Computed values

formula  symmetry  case  functional  remark  result
bare Mo(110)  -  surface Mo atom (bonded to 10 Mo, and to N of the adsorbate; 0.1 Å above the adsorbate-free surface's top heavy atom) beside intact adsorbed pyrrole, coverage 0.89 per nm²  r²SCAN+rVV10  -  shortest Mo–Mo bond length 2.67 Å; longest Mo–Mo bond length 3.21 Å; d(Mo–N_ads) 2.20 Å
bare (111)-oriented aluminum surface  -  C atom (in C8H10O2Ru; bonded to 2 H, C and Ru; one of 2 alike) of the adsorbed product of the step Ru(dmbd)(CO)3 → Ru(dmbd)(CO)2* + CO* (dmbd = 2,3-dimethylbutadiene), coverage 0.91 per nm²  r²SCAN on r²SCAN+rVV10 geometries  the product may have lower forms  initial-state Bader charge of C (no core hole) -0.14 e; Bader atomic charge q(C) in the core-hole final state, hole charge counted -1.22 e; screening electrons gained by the adsorbate with the core hole (Bader count, which overstates charge transfer) 0.71; range of initial-state C 1s core-level shifts among like atoms (max − min) 0.20 eV
adsorbed layer of C₆H₆ on Si-terminated C54-TiSi₂(111)  -  1.82 nm² cell  optB88-vdW//rev-vdW-DF2  not checked against measurements; a forced packing, past saturation  E_ads per adsorbate at 4.4 nm⁻² (average, negative = bound) 1.08 eV
alpha-quartz SiO2  P3221  C on Si's site next to interstitial O, charge +1, spin 1/2, about C1 symmetry, nucleus: O with 1 O at 1.33 Å and 1 Si at 1.71 Å, 1.33 Å from the atom with the most spin  HSE06  -  integrated p spin density inside the atomic PAW sphere 0.205 electrons
bare monoclinic HfO2(-111)  -  reaction AlMe3 → AlMe2* + Me* (dissociative adsorption), 1.31 nm² cell  HSE06-D3(BJ)//r²SCAN+rVV10  r2SCAN+rVV10 missed its lab check on barriers  E(TS) − E(adsorbed reactants) 0.53 eV; energy of the transition state with respect to the infinitely separated reactants -1.96 eV; reverse barrier 0.36 eV
Al–acac bond scission (Al(acac)(CH₃)₂* → Al(CH₃)₂* + acac*) over Al/Co-terminated CoAl(110)  -  acac: acetylacetonate  r²SCAN+rVV10//rev-vdW-DF2  this method puts whole depositions too far uphill; the slab's lower magnetic state isn't used  reaction energy E_rxn, non-interacting separate adsorbates 0.85 eV
gaseous TeO2F  -  name: fluorodioxotellurium  r²SCAN-D4//ωB97X-D3(BJ)  not checked against measurements  VIE 11.04 eV; ionization energy (adiabatic, cation rearranged) 9.99 eV; E(neutral) − E(anion) with both at the neutral equilibrium geometry 3.84 eV; anion VDE 4.15 eV
amorphous InGaZnO₄  -  In atom (bonded to 6 O; 2.61 Å from the defect) at interstitial H (charge +1; as a hydroxyl; nearest metals Zn at 2.3 Å, In at 2.5 Å, In at 2.6 Å, Ga at 2.8 Å and Zn at 3.0 Å)  r²SCAN  not checked against measurements; a learned potential made the glass; without the cell's charged background, about 0.2 eV higher per unit of positive charge; with the core hole its sign may differ  initial-state In 1s binding energy relative to the average for indium in the defect-free film -0.48 eV; change in the atom's initial-state In 1s binding energy on introducing the defect 0.11 eV
Si(100)-p(2×2) (clean, buckled dimers)  -  Ti atom (in I3Ti; bonded to 3 I, and to 3 Si of the surface) of reacted TiI4 (split into I3Ti (on Si) and I (on Si)), coverage 0.85 per nm²  r²SCAN ΔSCF on r²SCAN+rVV10 geometries  its lab check passed, but had no case like this; its calibration, in a metal, may not carry over; other products may be lower; less sure, as electrons probably drifted into a level that the hole pulls down; less sure for a transition metal in a compound  BE(Ti 2p3/2) relative to E_vac of the surface prior to adsorption (single-line experimental calibration) 460.15 eV
ferroelectric lithium metaniobate  R3c  interstitial Mo atom  HSE06  a lower state may be missing; less sure for a partly filled d or f shell; a charge may not be stable; the host's gap is unsure; the guest may have taken a host atom's site; this method missed its lab check  transition level ε(+5/+4) measured from the VBM 2.77 eV; transition level ε(+5/+4) measured down from the CBM 2.46 eV
Al substitutional at the Mo site of freestanding single-layer 2H-MoSe₂  -  -  r²SCAN+rVV10 + SOC  such values missed their lab check  transition level ε(-1/-2) measured from the VBM 1.63 eV; transition level ε(-1/-2) measured down from the CBM -0.17 eV; absolute (-1/-2) transition level (vacuum level = 0) -3.85 eV
β-trisilicon tetranitride  -  interstitial O atom, charge +1, C1 symmetry, atom: the defect's O, with 1 N and 1 Si as neighbours  r²SCAN  -  Einstein frequency along the stiffest axis (all other atoms fixed) 1036 cm^-1; second-highest vibrational wavenumber from the single-atom partial Hessian (all other atoms frozen) 475 cm^-1; Einstein wavenumber along the softest principal axis (all other atoms fixed) 318 cm^-1
amorphous In-Ga-Zn oxide (In:Ga:Zn = 5:1:3)  -  O atom (bonded to 1 In and 3 Zn at 1.92 to 2.25 Å), defect-free, quenched sample 3  LAK on r²SCAN geometries  such values missed their lab check; a learned potential made the glass  ¹⁷O quadrupole coupling constant (C_Q) 2.71 MHz
an isolated pair of neutral V and Br atoms  -  lowest electronic state found, relative to the separate atoms  scalar-relativistic PBE0  not checked against measurements  interaction energy at a separation of 1.2 Å 49.01 eV; interaction energy at a separation of 1.3 Å 31.16 eV; interaction energy at a separation of 1.4 Å 19.44 eV; interaction energy at a separation of 1.5 Å 11.61 eV; interaction energy at a separation of 1.6 Å 6.309 eV; interaction energy at a separation of 1.8 Å 0.047 eV
otherwise clean GaN(10-10)  -  reaction CH3* + H* → CH2* + H2(g) (elimination from an adsorbed fragment; the group's H leaves with the other site's H) at two bonded surface atoms (Ga-CH3 and N-H), 1.32 nm² cell  r²SCAN+rVV10  not checked against measurements  reaction energy to the separated products at the best site found 2.67 eV
bond scission in Mo(NH₃)Br₄* to give MoBr₄* and NH₃* on a β-Mo₂N(001) slab terminated by Mo and N atoms  -  -  rev-vdW-DF2  this method missed its lab check; no saddle was found on the path  peak energy of the proposed reaction pathway with respect to the adsorbed reactant 1.21 eV
substitutional P at the Al site 2.5 Å below the Al/Sc-terminated Al₃Sc(111) surface  -  -  rev-vdW-DF2  -  height h of P above the top atoms of the bare surface -2.61 Å; P displacement from the ideal lattice site 0.11 Å; shortest P–Sc distance 2.65 Å; shortest P–Al distance 2.87 Å; net charge on phosphorus (Bader partitioning) -1.53 e; Δr_max (host atoms) 0.30 Å
amorphous In-Ga-Zn oxide (In:Ga:Zn = 4:2:3)  -  Ga atom (neighbours O at 1.86, 1.87 and 1.88 Å; H at 1.56 Å; nearest metal In at 3.07 Å; 1.56 Å from the defect) at an O vacancy holding two H (charge 0; as two H on metals; the missing O was bonded to 2 In and 2 Ga; nearest metals Ga at 1.7 Å, Ga at 2.2 Å, In at 2.4 Å, In at 2.4 Å and Zn at 3.6 Å)  LAK ΔSCF on r²SCAN geometries  not checked against measurements; a learned potential made the glass  Ga 2p binding energy relative to the average for gallium in the defect-free film 0.13 eV
monoclinic (P21/c) HfO₂ with La on 3.12% and Gd on 3.12% of cation sites and compensating vacancies on 1.56% of O sites  -  stress-free, one quasi-random Hf30LaGdO63 cell  r²SCAN+rVV10  -  lattice parameter β of the monoclinic cell 98.9 degrees; volume per cation 34.74 Å³
F interstitial in amorphous In-Ga-Zn-O (In:Ga:Zn = 5:1:6)  -  at a site where it rests at charge -1 as a fluoride ion, with F bonded to Zn at 2.12 Å, In at 2.12 Å, Fermi level at the conduction band minimum, against ½F2  DD-PBE0  a learned potential made the glass; not checked against measurements; one site in one model  formation energy at charge -1 -3.14 eV
bare (0001)-oriented ruthenium surface  -  ordered monolayer of the carboxylic acid C11H5F17O2 (R-COOH → RCOO* + ½ H2, R = 1H,1H,2H,2H-perfluorodecyl), 3.17 molecules per nm², 2 per cell  optB88-vdW on rev-vdW-DF2 geometries  this kind of calculation missed its lab check; such changes were mostly too negative; noisy by about 0.05 eV  ΔWF upon coating -0.02 eV
hydroxylated m-ZrO₂(1̄11), OH_br density = 4.5 nm⁻² (br = bridging)  -  reaction O-Hf(C5H5)(NMe2)2* + H2O → O-Hf(C5H5)(NMe2)(OH)* + HNMe2 (co-reactant's ligand exchange; following O-H* + HfCp(NMe2)3 → O-Hf(C5H5)(NMe2)2* + HNMe2; the grafted Hf is bonded to two O of the surface), 1.33 nm² cell  RPBE//r²SCAN+rVV10  r2SCAN+rVV10 missed its lab check on barriers; a higher saddle may lie on the way; the barrier may be largely the molecule's release from another site  surface reaction barrier from the adsorbed reactant, E_act 1.07 eV; TS energy vs. separated reactants 0.47 eV; Eb,rev referenced to the adsorbed products 1.01 eV; overall reaction barrier, maximum energy rise from any state to a subsequent state, including product desorption 1.07 eV
4-layer stack of InSe in AbbA BccB AbbA BaaB stacking  -  sites lettered from the bottom, anions in capitals  optB86b-vdW  not checked against measurements  absolute VBM position (referenced to the vacuum above) -5.610 eV; conduction band edge with respect to the vacuum level above the slab -4.933 eV
the gas-phase dissociation SiF4(PMe3)⁻ (in loosely held pieces) → SiF3(PMe3) + F⁻  -  -  ωB97M-V//ωB97X-D3(BJ)  not checked against measurements; the ion is at best metastable; a dipole-bound anion wouldn't show in this basis  energy of dissociation at 0 K 2.99 eV